Relaxed structures from a DFT study of Ga on Si's site next to P on Ge's site in SiGe (F-43m); an ordered alloy

They can include metastable forms, forms that only their symmetry keeps from distorting, and reference structures, such as a clean host or a free molecule. Many lattices were held, and may come from another functional. Learned potentials proposed many of the starting structures, and made any amorphous part.

A supercell with the defect (1 Ga, 31 Ge, 1 P and 31 Si atoms), relaxed in r2SCAN:
64
Lattice="-0.0001 0 -11.0936 11.0935 0 0.0001 0 -11.0935 0" pbc="T T T"
Ge 5.552 -5.573 -11.088
Ge 2.75 -2.774 -11.089
Ge 5.55 -0.011 -11.09
Si 1.382 -9.699 -9.717
Si 6.933 -9.706 -9.707
Si 4.178 -6.934 -9.698
Si 9.715 -6.933 -9.719
Si 6.926 -4.17 -9.714
Si 1.38 -4.14 -9.699
Si 4.146 -1.391 -9.711
Si 9.704 -1.385 -9.708
Ge 2.781 -11.088 -8.312
Ge 5.544 -8.326 -8.313
Ge 11.092 -8.319 -8.323
Ge 2.773 -5.546 -8.329
Ge 8.321 -5.544 -8.319
Ge 5.547 -2.772 -8.326
Ge 11.086 -2.775 -8.313
Ge 8.319 -0.001 -8.321
Si 4.166 -9.698 -6.925
Si 9.705 -9.707 -6.935
Si 1.386 -6.932 -6.942
Si 6.921 -6.933 -6.925
Si 4.158 -4.159 -6.942
Si 9.709 -4.158 -6.931
Si 1.385 -1.396 -6.925
Si 6.932 -1.385 -6.935
Ge 5.543 -11.089 -5.552
Ge 8.327 -2.775 -5.554
Ge 2.759 -8.318 -5.543
Ge 8.317 -8.319 -5.548
Ge 0 -5.559 -5.546
Ge 5.532 -5.527 -5.528
Ge 2.795 -2.786 -5.527
Ge 0 -0.003 -5.546
Si 1.389 -9.718 -4.158
Si 6.924 -9.699 -4.164
Si 9.698 -6.932 -4.161
Si 6.941 -4.14 -4.166
Si 4.18 -1.381 -4.158
Si 9.716 -1.396 -4.162
Si 4.115 -6.916 -4.139
Si 1.407 -4.206 -4.14
Ge 8.328 -11.088 -2.766
Ge 0.004 -8.319 -2.788
Ge 5.539 -8.306 -2.753
P 2.742 -5.578 -2.805
Ge 8.311 -5.546 -2.774
Ge 0.02 -2.786 -2.752
Ge 5.552 -2.774 -2.796
Ge 2.778 -0.011 -2.769
Si 4.163 -9.715 -1.384
Si 9.716 -9.698 -1.381
Si 1.408 -6.916 -1.432
Si 6.942 -6.935 -1.368
Ga 4.15 -4.171 -1.397
Si 9.698 -4.159 -1.388
Si 1.388 -1.382 -1.367
Si 6.93 -1.391 -1.401
Ge 11.088 -11.089 -0.004
Ge 2.794 -8.306 -0.008
Ge 8.327 -8.326 -0.003
Ge 0.019 -5.528 -0.015
Ge 8.314 -2.772 0.001

A supercell with the defect (1 Ga, 31 Ge, 1 P and 31 Si atoms), relaxed in HSE06:
64
Lattice="-0.0001 0 -11.0936 11.0935 0 0.0001 0 -11.0935 0" pbc="T T T"
Ge 5.554 -5.576 -11.086
Ge 2.748 -2.772 -11.086
Ge 8.313 -2.772 -11.092
Ge 5.55 -0.011 -11.09
Si 1.383 -9.698 -9.718
Si 6.932 -9.707 -9.708
Si 4.178 -6.935 -9.698
Si 9.715 -6.933 -9.719
Si 6.927 -4.17 -9.713
Si 1.38 -4.14 -9.698
Si 4.145 -1.39 -9.71
Si 9.704 -1.385 -9.708
Ge 2.781 -11.088 -8.312
Ge -0.001 -8.32 -8.323
Ge 5.545 -8.327 -8.313
Ge 2.774 -5.546 -8.328
Ge 8.323 -5.544 -8.317
Ge 5.548 -2.772 -8.327
Ge 11.086 -2.776 -8.312
Ge 8.319 -0.001 -8.321
Si 4.166 -9.698 -6.925
Si 9.704 -9.707 -6.936
Si 1.386 -6.931 -6.943
Si 6.921 -6.933 -6.925
Si 4.159 -4.159 -6.942
Si 9.71 -4.157 -6.93
Si 1.385 -1.396 -6.925
Si 6.932 -1.385 -6.936
Ge 5.543 -11.089 -5.552
Ge 8.328 -2.776 -5.554
Ge 2.759 -8.319 -5.543
Ge 8.317 -8.32 -5.547
Ge 0.001 -5.56 -5.545
Ge 5.533 -5.528 -5.528
Ge 2.795 -2.786 -5.526
Ge 0.001 -0.003 -5.546
Si 1.388 -9.717 -4.159
Si 6.923 -9.698 -4.164
Si 9.697 -6.931 -4.161
Si 6.943 -4.14 -4.167
Si 4.18 -1.379 -4.16
Si 9.715 -1.396 -4.162
Si 4.112 -6.914 -4.139
Si 1.408 -4.207 -4.139
Ge 8.328 -11.088 -2.766
Ge 0.004 -8.319 -2.788
Ge 5.538 -8.305 -2.753
P 2.738 -5.582 -2.808
Ge 8.312 -5.546 -2.773
Ge 0.02 -2.786 -2.751
Ge 5.554 -2.773 -2.799
Ge 2.777 -0.011 -2.769
Si 4.162 -9.715 -1.385
Si 9.715 -9.698 -1.381
Si 1.408 -6.914 -1.434
Si 6.943 -6.935 -1.368
Ga 4.147 -4.174 -1.4
Si 9.698 -4.158 -1.388
Si 1.386 -1.379 -1.367
Si 6.93 -1.39 -1.401
Ge 11.088 -11.089 -0.003
Ge 2.794 -8.305 -0.009
Ge 8.327 -8.327 -0.002
Ge 0.019 -5.528 -0.014

A supercell with the defect (1 Ga, 31 Ge, 1 P and 31 Si atoms), relaxed in PBEsol:
64
Lattice="-0.0001 0 -11.0936 11.0935 0 0.0001 0 -11.0935 0" pbc="T T T"
Ge 5.549 -5.571 -11.091
Ge 2.752 -2.778 -11.091
Ge 5.55 -0.012 -11.09
Si 1.382 -9.699 -9.717
Si 6.932 -9.706 -9.708
Si 4.179 -6.934 -9.699
Si 9.715 -6.933 -9.719
Si 6.925 -4.17 -9.715
Si 1.38 -4.14 -9.699
Si 4.145 -1.392 -9.712
Si 9.704 -1.385 -9.709
Ge 2.782 -11.087 -8.311
Ge 5.544 -8.326 -8.314
Ge 11.092 -8.32 -8.322
Ge 2.773 -5.546 -8.329
Ge 8.321 -5.544 -8.319
Ge 5.548 -2.772 -8.327
Ge 11.086 -2.775 -8.312
Ge 8.319 -0.001 -8.321
Si 4.167 -9.697 -6.923
Si 9.704 -9.707 -6.936
Si 1.386 -6.931 -6.942
Si 6.921 -6.933 -6.925
Si 4.158 -4.159 -6.943
Si 9.709 -4.158 -6.931
Si 1.385 -1.396 -6.925
Si 6.931 -1.385 -6.936
Ge 5.543 -11.09 -5.551
Ge 8.328 -2.775 -5.554
Ge 2.759 -8.318 -5.542
Ge 8.318 -8.32 -5.548
Ge 0.001 -5.559 -5.546
Ge 5.532 -5.527 -5.528
Ge 2.795 -2.786 -5.526
Ge 0 -0.002 -5.546
Si 1.389 -9.718 -4.158
Si 6.923 -9.699 -4.165
Si 9.698 -6.931 -4.161
Si 6.942 -4.14 -4.167
Si 4.18 -1.381 -4.158
Si 9.716 -1.396 -4.162
Si 4.115 -6.915 -4.138
Si 1.408 -4.207 -4.138
Ge 8.329 -11.087 -2.764
Ge 0.004 -8.318 -2.788
Ge 5.539 -8.306 -2.753
P 2.745 -5.576 -2.802
Ge 8.311 -5.546 -2.774
Ge 0.021 -2.786 -2.751
Ge 5.549 -2.778 -2.794
Ge 2.778 -0.011 -2.769
Si 4.162 -9.716 -1.384
Si 9.717 -9.697 -1.379
Si 1.408 -6.914 -1.432
Si 6.942 -6.934 -1.368
Ga 4.144 -4.176 -1.402
Si 9.697 -4.159 -1.388
Si 1.389 -1.381 -1.366
Si 6.928 -1.392 -1.402
Ge 11.089 -11.09 -0.004
Ge 2.794 -8.306 -0.007
Ge 8.326 -8.326 -0.002
Ge 0.019 -5.527 -0.015
Ge 8.313 -2.772 0.001

A supercell with the defect (1 Ga, 31 Ge, 1 P and 31 Si atoms), relaxed in RPBE:
64
Lattice="-0.0001 0 -11.0936 11.0935 0 0.0001 0 -11.0935 0" pbc="T T T"
Ge 5.554 -5.576 -11.086
Ge 2.748 -2.773 -11.087
Ge 5.55 -0.011 -11.09
Si 1.383 -9.698 -9.717
Si 6.933 -9.707 -9.707
Si 4.179 -6.936 -9.697
Si 9.716 -6.933 -9.72
Si 6.927 -4.17 -9.713
Si 1.379 -4.14 -9.697
Si 4.145 -1.39 -9.71
Si 9.705 -1.385 -9.708
Ge 2.781 -11.087 -8.311
Ge 5.545 -8.326 -8.313
Ge 11.092 -8.319 -8.323
Ge 2.773 -5.546 -8.329
Ge 8.322 -5.544 -8.318
Ge 5.548 -2.772 -8.327
Ge 11.085 -2.775 -8.312
Ge 8.319 -0.001 -8.321
Si 4.167 -9.697 -6.924
Si 9.705 -9.707 -6.935
Si 1.386 -6.931 -6.942
Si 6.921 -6.933 -6.924
Si 4.159 -4.159 -6.942
Si 9.709 -4.158 -6.931
Si 1.385 -1.396 -6.924
Si 6.932 -1.385 -6.935
Ge 5.543 -11.089 -5.552
Ge 8.328 -2.775 -5.555
Ge 2.759 -8.318 -5.543
Ge 8.317 -8.319 -5.548
Ge 0 -5.559 -5.546
Ge 5.532 -5.528 -5.527
Ge 2.795 -2.786 -5.526
Ge 0 -0.002 -5.546
Si 1.389 -9.718 -4.158
Si 6.923 -9.698 -4.164
Si 9.698 -6.931 -4.16
Si 6.943 -4.14 -4.167
Si 4.18 -1.38 -4.159
Si 9.716 -1.396 -4.161
Si 4.112 -6.914 -4.138
Si 1.409 -4.209 -4.138
Ge 8.329 -11.087 -2.765
Ge 0.003 -8.318 -2.788
Ge 5.538 -8.305 -2.753
P 2.737 -5.582 -2.81
Ge 8.311 -5.546 -2.773
Ge 0.021 -2.786 -2.752
Ge 5.553 -2.773 -2.799
Ge 2.778 -0.011 -2.769
Si 4.163 -9.716 -1.384
Si 9.717 -9.697 -1.38
Si 1.409 -6.914 -1.435
Si 6.943 -6.936 -1.368
Ga 4.144 -4.177 -1.403
Si 9.698 -4.159 -1.388
Si 1.387 -1.38 -1.367
Si 6.93 -1.39 -1.401
Ge 11.088 -11.089 -0.003
Ge 2.793 -8.305 -0.008
Ge 8.327 -8.326 -0.002
Ge 0.019 -5.528 -0.015
Ge 8.313 -2.772 0.001
